Simulation summary

With PET-MAD (a learned potential), we obtain for oxygen adsorbed on Mo(110) an O adatom adsorption energy (1/4 ML) of -5.10 eV, an oxygen adsorption energy for the coverage step from 1/4 to 1/2 ML of -4.83 eV, an E_ads(O) from 1/2 to 1 ML of -4.21 eV and a frequency of the oxygen vibration normal to the surface at 1/4 ML coverage of 478 cm⁻¹.
Calculations on H3Ge–Cl bond insertion by AlF with MP2 (PySCF) yield a precursor complex binding energy of 14.64 kJ/mol, a ΔE‡ for insertion of 67.42 kJ/mol and a ΔE_rxn of -179.36 kJ/mol.
Calculations on O on Be(0001) under -2.6% strain with r2SCAN (our DFT code, free layers: 2, k points: 12, layers: 4) yield an O adatom adsorption energy (1/4 ML) of -3.83 eV, an oxygen adsorption energy for the coverage step from 1/4 to 1/2 ML of -3.41 eV, an E_ads(O) from 1/2 to 1 ML of -0.565 eV and an adsorbate-induced work function change at 1/4 ML of 0.26 eV.
With BEEF-vdW (Quantum ESPRESSO), we obtain for O2 on Re(0001) precovered with 3/4 ML O (remark: may be unconverged) a work function before O2 adsorption of 6.49 eV.
Calculations on P-doped a-Pt0.50Si0.50/Si contact sample 3 (dopant on Si site 1, layer 1, coordination: 2 Pt + 2 Si) with r2SCAN (VASP, unrelaxed, k points: 4, spin orbit: False) yield a segregation energy with respect to a bulk site of -0.85 eV and an electron barrier height shift of -0.178 eV.
Calculations on the Si(+3)–C–O pathway for silicon migration, with substitutional C at another Si(+3) position, in noncrystalline SiO2 with an oxygen vacancy (entry 6: Si–Si = 2.32 Å, Si–O–Si = 155°) under an applied strain of -1.0% with PET-MAD (a learned potential) yield a hop reaction energy (EFS − EIS) of -3.17 eV and an Em of 0.709 eV.
With HSE06 + spin-orbit coupling, we obtain for the As dopant occupying Si site 1 in layer 4 of an amorphous Ti0.33(Si,Ge)0.67 contact to Si0.5Ge0.5 (1 Ge and 3 Si nearest neighbors, sample 4) a segregation energy with respect to a bulk site of -0.374 eV and an electron barrier height shift of -0.634 eV.
Calculations on a Σ27(115) grain boundary in Rh with P at interstitial site 1 with LDA (Quantum ESPRESSO, on a learned potential's structure) yield a segregation energy per defect of -1.80 eV and a γGB of 0.0733 J/m².
With LDA (SIESTA, on a learned potential's structure, single-ζ), we obtain for the Ru (11-21) grain boundary a specific GB resistivity γ of 0.4013 fΩ m².
Calculations on wide sample 5 of the a-Ti0.50(Si,Ge)0.50-on-Si0.5Ge0.5 contact with Sn incorporated on Ge site 4 in plane 1 (coordination: 2 Ti, 2 Si) with PET-MAD (a learned potential, unrelaxed) yield a segregation energy with respect to a bulk site of -0.504 eV.
With the mean of r2SCAN and BEEF-vdW, we obtain for O2 on pristine K(110) (remark: a saddle wasn't confirmed) a dissociation barrier of O2 of 0.00 eV and an O2 dissociative chemisorption energy of -6.02 eV.
Calculations on Te hopping along Si²⁺-Si³⁺-O at a Si(001)/SiO2 interface, model B (entry 15: Si-Si 2.32 Å, Si-O-Si 138°) at -1.5% strain with charge +1 with PET-MAD (a learned potential) yield a hop reaction energy (EFS − EIS) of 1.42 eV and an Em of 3.55 eV.
With kinetic Monte Carlo on the mean of r2SCAN and BEEF-vdW, we obtain for oxygen adsorbed on W(110) after dosing 300 L O2 at 600 K a Θ(O) of 1 ML.
With r2SCAN (CP2K, relaxed), we obtain for the Si hop in a-SiO2 (model G, path 21 across Si⁴⁺–O–Si⁴⁺, θ(Si–O–Si) = 130°) a hop reaction energy (EFS − EIS) of -0.422 eV and an Em of 0.00519 eV.
With kinetic Monte Carlo on PET-MAD (a learned potential), we obtain for oxygen adsorbed on Rh(111) after dosing 300 L O2 at 600 K a Θ(O) of 0.71 ML.
Calculations on oxygen on a monolayer of Pt on Pt on Zn(0001) at +4% strain with the mean of r2SCAN and BEEF-vdW yield an O adatom adsorption energy (1/4 ML) of -0.89 eV, an oxygen adsorption energy for the coverage step from 1/4 to 1/2 ML of 0.0211 eV, an E_ads(O) from 1/2 to 1 ML of 1.14 eV, an adsorbate-induced work function change at 1/4 ML of 0.02 eV, a frequency of the oxygen vibration normal to the surface at 1/4 ML coverage of 486 cm⁻¹ and an energy change ΔE for reversing the order of the top two layers beneath an oxygen adlayer of 0.00 eV per atom.
With the mean of r2SCAN and BEEF-vdW, we obtain for oxygen on a monolayer of Ni on Cu(111) at +7.5% strain an O adatom adsorption energy (1/4 ML) of -2.90 eV, an oxygen adsorption energy for the coverage step from 1/4 to 1/2 ML of -2.34 eV, an adsorbate-induced work function change at 1/4 ML of 0.60 eV, a frequency of the oxygen vibration normal to the surface at 1/4 ML coverage of 355 cm⁻¹ and an energy change ΔE for reversing the order of the top two layers beneath an oxygen adlayer of 0.38 eV per atom.
With PET-MAD (a learned potential), we obtain for O2 on a monolayer of Cu on Co(0001), with oxygen at 1/4 ML a dissociation barrier of O2 of 0.00 eV and an O2 dissociative chemisorption energy of -1.44 eV.
Calculations on Sb-doped a-Ti0.50Si0.50/Si contact sample 14 (dopant on Si site 3, layer 2, coordination: 2 Ti + 4 Si) with DFT (r2SCAN) yield an excess volume introduced by the dopant of 11.3 Å³, an energy remaining after the dopant is removed of 0.00028 eV and a magnitude of the volume change remaining once the dopant is removed of 0.30 Å³.
With HSE06 + spin-orbit coupling, we obtain for Ga for Si in plane 4 (site 1, with 2 Ge and 2 Si as neighbours) at a contact of amorphous Ti0.50(Si,Ge)0.50 on Si0.5Ge0.5, sample 1 a segregation energy with respect to a bulk site of -0.291 eV and an electron barrier height shift of 0.881 eV.
Calculations on As for Si in plane 2 (site 1, with 4 Si as neighbours) at a contact of amorphous Ti0.50Si0.50 on Si, sample 17 with HSE06 + spin-orbit coupling yield a segregation energy with respect to a bulk site of -0.834 eV and an electron barrier height shift of -0.193 eV.
With r2SCAN (VASP, unrelaxed), we obtain for sample 1 of the contact of amorphous Ti0.33Si0.67 on silicon with Si replaced by Al at plane 2, site 3 (4 Si neighbours) a segregation energy with respect to a bulk site of -0.837 eV and an electron barrier height shift of 0.283 eV.
Calculations on a Σ3(111) Ir bicrystal with O inserted at grain-boundary interstitial site 1 (2× supercell) with PET-MAD (a learned potential) yield a segregation energy per defect of -0.535 eV and a GB expansion eGB of 1.01 Å.
With PET-MAD (a learned potential), we obtain for oxygen on a monolayer of Th on Zr on Th(111) at +2% strain an O adatom adsorption energy (1/4 ML) of -6.77 eV, an oxygen adsorption energy for the coverage step from 1/4 to 1/2 ML of -6.75 eV, an E_ads(O) from 1/2 to 1 ML of -6.44 eV and a frequency of the oxygen vibration normal to the surface at 1/4 ML coverage of 378 cm⁻¹.
With HSE06 (VASP, unrelaxed), we obtain for Sb-doped a-Co0.50Si0.50/Si contact sample 2 (dopant on Si site 3, layer 1, coordination: 4 Co + 2 Si) a segregation energy with respect to a bulk site of -1.29 eV and an electron barrier height shift of -0.308 eV.
With r2SCAN (VASP, four layers), we obtain for oxygen adsorbed on a single atomic layer of platinum on palladium (111) an O adatom adsorption energy (1/4 ML) of -1.25 eV, an oxygen adsorption energy for the coverage step from 1/4 to 1/2 ML of -0.495 eV, an E_ads(O) from 1/2 to 1 ML of 0.711 eV and an adsorbate-induced work function change at 1/4 ML of 0.077 eV.
With r2SCAN (VASP, on a learned potential's structure), we obtain for the P jump across Si(II)-O-Si(IV) bridge no. 29 (bond angle 160°) in model B of the SiO2/Si(001) interface carrying a total charge of +1 a hop reaction energy (EFS − EIS) of 0.587 eV and an Em of 1.34 eV.
Calculations on an O adlayer on a monolayer Re film atop Cu on Pd(111) under an imposed strain of -4% with PET-MAD (a learned potential) yield an O adatom adsorption energy (1/4 ML) of -4.86 eV, an oxygen adsorption energy for the coverage step from 1/4 to 1/2 ML of -4.15 eV, an E_ads(O) from 1/2 to 1 ML of -3.94 eV and a frequency of the oxygen vibration normal to the surface at 1/4 ML coverage of 558 cm⁻¹.
With PET-MAD (a learned potential), we obtain for the O jump O → Si⁴⁺ → SiH2 (SiH2 in place of O) in Si(110)/SiO2 interface model D (around no. 2, Si-O-Si bond angles of 115° and 130°) a hop reaction energy (EFS − EIS) of -5.93 eV and an Em of 0.206 eV.
With BEEF-vdW (Quantum ESPRESSO), we obtain for O2 on Au(111) at +2% strain, bare a dissociation barrier of O2 of 1.2 eV, an O2 dissociative chemisorption energy of -0.364 eV and a work function before O2 adsorption of 5.45 eV.
With r2SCAN (our DFT code, on VASP's structure), we obtain for the S-on-Si substitution with 6 Ti and 2 Si neighbours in the film of the a-Ti0.50Si0.50-on-Si contact (site 5, sample 6) a segregation energy with respect to a bulk site of -2.44 eV and an electron barrier height shift of -0.00738 eV.
Calculations on sample 1 of the contact of amorphous Ni0.50Si0.50 on silicon with Si replaced by B at plane 3, site 1 (4 Si neighbours) with a tunnelling model on r2SCAN (VASP, relaxed) yield a log10 of the specific contact resistance in Ω cm² of -9.32.